{"formula": "an adlayer of NH3 on Si-terminated NiSi2(111)", "case": "1.15 nm² cell", "xc": "harmonic free energies on rev-vdW-DF2", "remark": "not checked against measurements; rough, and ignores reactions", "equilibrium coverage (200 °C, under 10 Pa of NH3) [per nm²]": 0.0, "equilibrium coverage (300 °C, under 10 Pa of NH3) [per nm²]": 0.0, "equilibrium coverage (400 °C, under 10 Pa of NH3) [per nm²]": 0.0}
{"formula": "the reaction Al(C2H5)2* + CoCl2* → Al(C2H5)2Cl* + CoCl* on Al/Co-terminated CoAl(110)", "xc": "rev-vdW-DF2", "remark": "the saddle has no imaginary mode on a rigid slab; close to its periodic image, so may depend on the cell's size; the saddle is only one stage's, and another may be higher; the barrier may be too low, as DFT didn't follow the whole path; DFT didn't follow the whole path", "Co-Cl distance in the transition state (breaking bond) [Å]": 2.97, "Al-Cl distance in the transition state (forming bond) [Å]": 2.42, "net Bader charge on the adsorbate in the transition state [e]": -0.84, "zero-point correction to the forward barrier [eV]": -0.02}
{"formula": "a-In–Ga–Zn–O with cation ratio In:Ga:Zn = 2:2:1", "case": "Ga atom (bonded to 4 O at 1.84 to 1.87 Å) (the higher in coupling of 2 such), quenched structure 8, no defects", "xc": "LAK on r2SCAN geometries", "remark": "such values missed their lab check; a learned potential made the glass; the sign means little, as η is near 1", "quadrupole coupling C_Q of ⁷¹Ga [MHz]": 12.1}
{"formula": "gas-phase reaction Ni(C2H4)(CO)3 → Ni(CO)3 + C2H4", "xc": "a collision-limit estimate on ωB97M-V//PBE0-D3(BJ)", "remark": "not checked against measurements", "log10 of an upper bound on the high-pressure rate constant in s⁻¹ (200 °C)": 10.8, "log10 of an upper bound on the high-pressure rate constant in s⁻¹ (300 °C)": 11.9, "log10 of an upper bound on the high-pressure rate constant in s⁻¹ (400 °C)": 12.8}
{"formula": "zb-Ga₀.₇₅Sc₀.₂₅N:Al with Al on 50% of cation sites", "case": "zero pressure, one Al₂₄Sc₁₂Ga₁₂N₄₈ SQS", "xc": "r2SCAN+rVV10", "effective coordination number of N": 3.9, "mean bond length of N [Å]": 1.947}
{"formula": "ZrOsGe", "sg": "P6̄2m, No. 189", "case": "after r2SCAN structural relaxation", "xc": "DFT-PBEsol", "ballistic conductance per area (across the (0001) plane) [×10¹⁵ S/m²]": 0.753, "ballistic conductance per area (across the (10-10) plane) [×10¹⁵ S/m²]": 0.252, "ballistic conductance per area (across the (11-20) plane) [×10¹⁵ S/m²]": 0.250, "ballistic conductance per area (across the (10-11) plane) [×10¹⁵ S/m²]": 0.662}
{"formula": "amorphous indium-zinc oxide (1:2 In:Zn)", "case": "Zn atom (bonded to 4 O; 3.54 Å from the defect) at an O vacancy (charge 0; the missing O was bonded to 4 In; nearest metals In at 1.7 Å, In at 1.8 Å, In at 2.5 Å, Zn at 2.9 Å and In at 2.9 Å)", "xc": "LAK on r2SCAN geometries", "remark": "such values missed their lab check; a learned potential made the glass; includes a lasting rearrangement of the glass", "quadrupole coupling C_Q of ⁶⁷Zn [MHz]": -13.3}
{"formula": "fluorine-on-oxygen substitutional defect in InGaZnO₄ (amorphous)", "case": "at an O site originally bonded to Ga at 1.88 Å, Zn at 2.06 Å, Ga at 2.15 Å, In at 2.18 Å, Fermi level at the conduction band minimum, against ½F2 and ½O2", "xc": "DFT-HSE06", "remark": "a learned potential made the glass; not checked against measurements; one site in one model; may include the glass's own relaxation", "formation energy (charge +1) [eV]": -1.40}
{"formula": "the Σ3 (110) twist grain boundary in bcc W", "xc": "LAK + Landauer transport", "remark": "the same calculation in r2SCAN missed its lab check", "specific resistance [fΩ m²]": 2.00, "mean electron reflection probability [%]": 58.2, "Landauer conductance per area [×10¹⁵ S/m²]": 0.2916}
{"formula": "the reaction Ru(cod)(CO)3(g) + 8 NH3(g) → Ru(s) + 8 HCN(g) + 3 CO(g) + 14 H2(g)", "case": "cod: 1,5-cyclooctadiene", "xc": "RPBE//rev-vdW-DF2", "remark": "this method missed its lab check, putting depositions too far uphill", "electronic reaction energy [eV]": 18.32, "reaction free energy with each gas at 1 bar (200 °C) [eV]": 4.36, "reaction free energy with each gas at 1 bar (300 °C) [eV]": 2.17, "reaction free energy with each gas at 1 bar (400 °C) [eV]": -0.06}
{"formula": "hydroxylated (101) surface of α-cristobalite SiO₂, 4.9 OH nm⁻², all single silanols", "case": "reaction O-H* + MoOCl4 → O-MoCl4(OH)* (addition across a double bond), cell cross-section 1.63 nm² parallel to the surface", "xc": "ωB97M-V//r2SCAN+rVV10", "remark": "not checked against measurements", "adsorption energy before reaction (negative if bound) [eV]": -0.97, "reaction energy (from the separated reactants to the product) [eV]": -0.04}
{"formula": "Cu + I system (two neutral atoms in free space)", "case": "pair energy minus the sum of the isolated-atom energies, lowest state found", "xc": "scalar-relativistic PBE0", "remark": "not checked against measurements", "interaction energy (0.3 Å apart) [eV]": 9351.4, "interaction energy (0.35 Å apart) [eV]": 6281.9, "interaction energy (0.4 Å apart) [eV]": 4417.4, "interaction energy (0.45 Å apart) [eV]": 3136.4, "interaction energy (0.5 Å apart) [eV]": 2233.6, "interaction energy (0.6 Å apart) [eV]": 1216.3}
{"formula": "substrate-free HfO₂ film with a thickness of 8 cation layers, cut parallel to the (011) plane of the polar Pca21 crystal", "case": "P ∥ c, 1 H₂O(ads) per face, 37 Å² cell", "xc": "r2SCAN on r2SCAN+rVV10 geometries", "remark": "not checked against measurements", "energy of the crystal that it was cut from relative to the bulk monoclinic (P21/c) phase [meV per cation]": 61.7}
{"formula": "hydroxylated (0001) surface of α-Al₂O₃ at a bridging OH coverage of 15.3 nm⁻²", "case": "band of the bend of OH bonded to two Al (the 2nd highest in wavenumber of 3 such; 2 modes per cell) at the reacting site before the step O-H* + MoCl5 → O-MoCl4* + HCl, cell covering 1.4 square nanometres", "xc": "rev-vdW-DF2", "remark": "such values missed their lab check in r2SCAN+rVV10; less sure, as it couples to atoms that were held", "harmonic wavenumber (intensity-weighted mean) [cm-1]": 787}
{"formula": "N(CH₃)₂-covered Si/Ti-terminated C54-TiSi₂(131) (a < b < c setting)", "case": "1.11 nm² of surface per periodic cell", "xc": "rev-vdW-DF2", "work function (0.9 per nm²) [eV]": 4.17, "mean Bader charge per adsorbate (0.9 per nm²) [e]": -0.43, "work function (1.8 per nm²) [eV]": 4.04, "mean Bader charge per adsorbate (1.8 per nm²) [e]": -0.44, "work function (2.7 per nm²) [eV]": 3.96, "mean Bader charge per adsorbate (2.7 per nm²) [e]": -0.45}
{"formula": "the gas-phase dissociative electron attachment e⁻ + BCl2(OSiMe3) → BCl(OSiMe3)⁻ (as loosely held pieces) + Cl", "xc": "PBE0-D3(BJ)//ωB97X-D3(BJ)", "remark": "not checked against measurements", "thermochemical threshold energy at 0 K [eV]": 4.13}
{"formula": "RuAl", "sg": "Pm-3m", "case": "dissolved W, rich limits set by the pure elements or spontaneous vacancies, ignoring other compounds", "xc": "RPBE on r2SCAN geometries", "remark": "the same calculation in r2SCAN missed its lab check; this route is in doubt", "equilibrium activation energy of diffusion by Ru vacancies, from its most stable site (Ru-rich) [eV]": 5.71, "equilibrium activation energy of diffusion by Al vacancies, from its most stable site (Ru-rich) [eV]": 6.50, "equilibrium activation energy of diffusion by Ru vacancies, from its most stable site (Al-rich) [eV]": 2.12, "equilibrium activation energy of diffusion by Al vacancies, from its most stable site (Al-rich) [eV]": 7.98}
{"formula": "excess fluorine atom in a-TiSi", "case": "single supercell, lowest-energy position, d(Ti) = 1.98, 2.12, 2.20, 2.26 Å", "xc": "DFT-r2SCAN", "remark": "a most stable site has a host atom moved to another place, and a lower one may have been missed; a learned potential made the glass", "vibrational frequency of F in the fixed host (lowest of three modes) [cm⁻¹]": 238, "vibrational frequency of F in the fixed host (middle of three modes) [cm⁻¹]": 309, "vibrational frequency of F in the fixed host (highest of three modes) [cm⁻¹]": 473}
{"formula": "Si₃N₄", "case": "nitrogen recoil atom, β-Si3N4 structure, on a threefold axis, bonded to 3 Si, 182-atom cell at 0 K, kicked along [-0.73 0.22 0.51 1], 40° from pointing at a bonded neighbour, on a line that passes 0.4 Å from the Si atom 4.3 Å ahead, one trajectory after a recoil of 15.7 eV", "xc": "RPBE on r2SCAN geometries", "remark": "not checked against measurements", "energy stored in the relaxed damage [eV]": 5.84}
{"formula": "CsCl-type NiAl Σ3 (112)[11̄0] symmetric tilt boundary with Mn replacing Ni", "case": "with 1.24 solute atoms per square nanometre", "xc": "PBEsol + Landauer transport", "remark": "the same calculation in r2SCAN missed its lab check on pure metals' clean boundaries; what a magnetic solute adds depends strongly on the functional; may not be converged", "specific resistance added to the clean boundary's [fΩ m²]": 0.156, "specific resistance [fΩ m²]": 0.437, "mean electron reflection probability [%]": 31.5, "Landauer conductance per area [×10¹⁵ S/m²]": 0.7203}
{"formula": "aqueous-phase Si–N bond breaking by H₃PO₄ in silicon nitride modeled by the Si(OH)₃-NHSiF₃ cluster", "case": "associative pathway, 3 additional explicit waters, etchant concentration 1 mol/L", "xc": "ωB97M-V/C-PCM//B3LYP-D4", "remark": "this method missed its lab check; the change with temperature is unreliable; ωB97M-V's Si-N barriers are far below those from measured etch rates", "log10 of the Eyring rate per bond in s⁻¹ (80 °C, 1 mol/L of etchant)": 0.0, "log10 of the Eyring rate per bond in s⁻¹ (160 °C, 1 mol/L of etchant)": 0.3}
{"formula": "substrate-free ZrO₂ film with a thickness of 6 cation layers, cut parallel to the (010) plane of the polar Pca21 crystal", "case": "[001] polar axis, added O coverage of 1 per 27 Å² on each face, bound as peroxide", "xc": "r2SCAN+rVV10", "remark": "not checked against measurements; rough", "energy of a triplet state above the singlet [eV]": 3.9}
{"formula": "an interstitial O2 molecule in amorphous In-Ga-Zn oxide (In:Ga:Zn = 2:1:1)", "case": "mean over sites beside voids, Fermi level at the conduction band minimum, against O2 gas", "xc": "DFT-HSE06", "remark": "a learned potential made the glass; not checked against measurements, and a related check on crystals missed; without dispersion", "formation energy (charge 0) [eV]": 1.13, "formation energy (charge -1) [eV]": 0.54, "formation energy (charge -2) [eV]": 0.09}
{"formula": "pseudomorphic Nb film on the bare MgO(100) surface", "xc": "r2SCAN+rVV10", "remark": "this method missed its lab check on wetting", "energy per atom to add monolayer 1 from the unstrained bulk metal (negative if it wets) [eV]": 2.11, "energy per atom to add monolayer 2 from the unstrained bulk metal [eV]": -0.04, "energy per atom to add monolayer 3 from the unstrained bulk metal [eV]": 0.29, "change in surface energy from the first monolayer, against the bulk metal [J/m²]": 3.85, "binding energy per atom of the first monolayer against free atoms (positive if bound) [eV]": 4.65}